DFT results

AuAl (P21/m), rearranged defect that replaces one Au with N, cell with β = 92° / r²SCAN / distance from the N defect atom to the nearest Au site of the perfect lattice 1.24 Å